## Ru(CO)4(a) → Ru(CO)3(a) + CO(a) on the ruthenium (0001) surface
harmonic transition-state theory on optB88-vdW//rev-vdW-DF2 results
remark: the same calculation in rev-vdW-DF2 missed its lab check on barriers; a ligand is bound by another atom than usual; it probably has a faster way to split; an earlier saddle may be higher
log10 kf(200 °C) in s⁻¹: 12.5
log10 kf(300 °C) in s⁻¹: 12.8
log10 kf(400 °C) in s⁻¹: 12.9
log10 of the reverse rate constant in s⁻¹ at 300 °C, per site at unit coverages: 6.9

## elementary step SiH4* + Cl* ⟶ SiH3* + HCl* on Cl-precovered Mo(321) at 7.2 Cl per nm², A = 1.11 nm²
harmonic transition-state theory on RPBE//rev-vdW-DF2 results
remark: an adsorbed state may be short-lived; it may split as it lands; the barrier may be far too high, as the path may not begin at the reactant's lowest pose; the layer rearranges into a higher form than its reference, and a lower one may exist; the path's real top is probably higher; a lower path, on which other bonds change too, may exist; only an estimate, as no saddle converged
log10 of the site-normalized forward rate constant in s⁻¹ at unit coverages, 200 °C: -21.0
log10 of the site-normalized forward rate constant in s⁻¹ at unit coverages, 300 °C: -15.1
log10 of the site-normalized forward rate constant in s⁻¹ at unit coverages, 400 °C: -10.9

## Ir(100): cyclo[C(CH3)CH(O)CHCHCH]* → cyclo[C(CH3)CH(O)CHCCH]* + H*
harmonic transition-state theory on rev-vdW-DF2 results
remark: this method missed its lab check on barriers
log10 kf(200 °C) in s⁻¹: 5.9
log10 kf(300 °C) in s⁻¹: 7.2
log10 kf(400 °C) in s⁻¹: 8.2
log10 of the reverse rate constant in s⁻¹ at 300 °C, per site at unit coverages: 8.0

## the reaction Al(C2H5)Cl* → AlCl* + C2H5* on Al-terminated NiAl(100)
harmonic transition-state theory on optB88-vdW//rev-vdW-DF2 results
remark: the same calculation in rev-vdW-DF2 missed its lab check on barriers
log10 kf(200 °C) in s⁻¹: 8.7
log10 kf(300 °C) in s⁻¹: 9.3
log10 kf(400 °C) in s⁻¹: 9.8
log10 of the reverse rate constant in s⁻¹ at 300 °C, per site at unit coverages: 4.6

## reaction cyclo[C(CHCH3)CHCHCHCH]* → cyclo[C(CHCH2)CHCHCHCH]* + H* on Ni/Si-terminated NiSi(010) (axes b < a < c)
harmonic transition-state theory on optB88-vdW//rev-vdW-DF2 results
remark: the same calculation in rev-vdW-DF2 missed its lab check on barriers
log10 kf(200 °C) in s⁻¹: -1.2
log10 kf(300 °C) in s⁻¹: 1.2
log10 kf(400 °C) in s⁻¹: 2.9
log10 of the reverse rate constant in s⁻¹ at 300 °C, per site at unit coverages: 0.6
reactive sticking coefficient at 300 °C (log10): 0.0

## reaction RhO(Cp)* → Rh(Cp)* + O* on Rh(100)
harmonic transition-state theory on optB88-vdW//rev-vdW-DF2 results
remark: the same calculation in rev-vdW-DF2 missed its lab check on barriers; a bond is so stretched that an adsorbate may be little more than its pieces; the barrier may be far too high, as the path may not begin at the reactant's lowest pose
log10 kf(200 °C) in s⁻¹: 5.3
log10 kf(300 °C) in s⁻¹: 6.6
log10 kf(400 °C) in s⁻¹: 7.5

## the reaction CH2CC* → CHCC* + H* on Al-terminated D023-ZrAl3(110)
harmonic transition-state theory on optB88-vdW//rev-vdW-DF2 results
remark: the same calculation in rev-vdW-DF2 missed its lab check on barriers
log10 kf(200 °C) in s⁻¹: 0.7
log10 kf(300 °C) in s⁻¹: 2.9
log10 kf(400 °C) in s⁻¹: 4.5

## elementary step Si(CH3)(CHCH2)* → SiCHCH2* + CH3* over Al/Cu-terminated CuAl2(101) (θ phase)
harmonic transition-state theory on optB88-vdW//rev-vdW-DF2 results
remark: the same calculation in rev-vdW-DF2 missed its lab check on barriers; the surface itself rearranges
log10 kf(200 °C) in s⁻¹: 0.4
log10 kf(300 °C) in s⁻¹: 2.6
log10 kf(400 °C) in s⁻¹: 4.1

## acac(ads) + H2O2(ads) → Hacac(ads) + OOH(ads) on Co(0001), Hacac: acetylacetone (enol), acac: acetylacetonate
harmonic transition-state theory on r2SCAN+rVV10//rev-vdW-DF2 results
remark: the same calculation in rev-vdW-DF2 missed its lab check on barriers; its magnetic state may differ from rev-vdW-DF2's; only an estimate, as no saddle converged; a reactant or product has no intact minimum; further bonds break past the saddle
log10 of the site-normalized forward rate constant in s⁻¹ at unit coverages, 200 °C: 4.8
log10 of the site-normalized forward rate constant in s⁻¹ at unit coverages, 300 °C: 5.9
log10 of the site-normalized forward rate constant in s⁻¹ at unit coverages, 400 °C: 6.8

## the reaction RhCl(CO)2* + Al* → Rh(CO)2* + AlCl* on Al/Rh-terminated RhAl(110) precovered with 15.8 Al per nm², 1.01 nm² cell
harmonic transition-state theory on r2SCAN+rVV10//rev-vdW-DF2 results
remark: the same calculation in rev-vdW-DF2 missed its lab check on clean surfaces' barriers; the surface itself rearranges; a bond is so stretched that an adsorbate may be little more than its pieces; an adsorbed state may be short-lived; it may split as it lands; no saddle, as the path falls straight to the products; may be too fast, as any rise to the separated fragments isn't counted
log10 of the site-normalized forward rate constant in s⁻¹ at unit coverages, 200 °C: 13.0
log10 of the site-normalized forward rate constant in s⁻¹ at unit coverages, 300 °C: 13.1
log10 of the site-normalized forward rate constant in s⁻¹ at unit coverages, 400 °C: 13.1

## the reaction RuH2(PF3)2* → RuH2(PF3)* + PF3* on Al/Ru-terminated RuAl(110)
harmonic transition-state theory on rev-vdW-DF2 results
remark: this method missed its lab check on barriers; a bond is so stretched that an adsorbate may be little more than its pieces; a ligand is bound by another atom than usual
log10 kf(200 °C) in s⁻¹: 12.4
log10 kf(300 °C) in s⁻¹: 12.5
log10 kf(400 °C) in s⁻¹: 12.5

## reaction Hf(MeCp)(NH)* → Hf(MeCp)N* + H* on Hf/N-terminated HfN(100)
harmonic transition-state theory on RPBE//rev-vdW-DF2 results
remark: the barrier may be too low, as DFT didn't follow the whole path
log10 kf(200 °C) in s⁻¹: 2.5
log10 kf(300 °C) in s⁻¹: 4.3
log10 kf(400 °C) in s⁻¹: 5.5
log10 of the reverse rate constant in s⁻¹ at 300 °C, per site at unit coverages: 7.4

## dissociation of adsorbed SiF2I2 into adsorbed SiFI2 and F on Mo/Si-terminated tetragonal MoSi2(110)
harmonic transition-state theory on r2SCAN+rVV10//rev-vdW-DF2 results
remark: the same calculation in rev-vdW-DF2 missed its lab check on barriers; the barrier may be too low, as DFT didn't follow the whole path
log10 kf(200 °C) in s⁻¹: 3.4
log10 kf(300 °C) in s⁻¹: 5.0
log10 kf(400 °C) in s⁻¹: 6.1
log10 of the reverse rate constant in s⁻¹ at 300 °C, per site at unit coverages: 2.4
reactive sticking coefficient at 300 °C (log10): 0.0